* an isolated pair of neutral Cu and Br atoms, lowest electronic state found, relative to the separate atoms: scalar-relativistic PBE0 (remark: not checked against measurements) E_int at R = 2 Å -3.108 eV
* amorphous InGaZnO₄, In atom (with a share of the trapped electrons; neighbours O at 2.06, 2.10, 2.20 and 2.35 Å; nearest metal Ga at 2.63 Å; 2.16 Å from the defect) at an O vacancy (charge 0; the missing O was bonded to 1 In and 2 Ga; nearest metals Ga at 1.9 Å, In at 2.2 Å, Ga at 3.0 Å, In at 3.0 Å and Zn at 3.5 Å): HSE06 ΔSCF on r2SCAN geometries (remark: not checked against measurements; a learned potential made the glass; includes a lasting rearrangement of the glass) In 3d XPS binding energy shift vs. the mean over In atoms in the defect-free film -0.45 eV
* unsupported 8-cation-layer (101) slab cleaved from ferroelectric o-HfO₂ (Pca21), polar axis c, in-plane lattice relaxed, with areas as cut, bare, faces named by its polarization as cut: r2SCAN+rVV10 (remark: not checked against measurements; the film left that phase as it relaxed, and what it became depends on the search) average bond distance in metal layer 1 counting from the positively polarised surface 2.064 Å, average bond distance in metal layer 2 counting from the positively polarised surface 2.121 Å, average bond distance in metal layer 3 counting from the positively polarised surface 2.128 Å, average bond distance in metal layer 4 counting from the positively polarised surface 2.124 Å, average bond distance in metal layer 5 counting from the positively polarised surface 2.124 Å, average bond distance in metal layer 6 counting from the positively polarised surface 2.128 Å
* model SiOCH: methylated a-SiO₂, 2.8 Si-CH₃ nm⁻², 1.4 OH nm⁻², inhibitor layer of (tert-butyl)(dimethylamino)dimethylsilane (bound by SiMe2(tBu)(NMe2) + H* → SiC6H15* + C2H7N), 1.45 nm² cell: rev-vdW-DF2//r2SCAN+rVV10 (remark: r2SCAN+rVV10 missed its lab check on layers' densities and losses; one more molecule would fit; one patch of a glass that a learned potential made; the slab may have a lower form) saturation coverage θ_sat (filled until no sites remain or further molecules gain over 0.6 eV less than the first) 0.7 molecules per nm²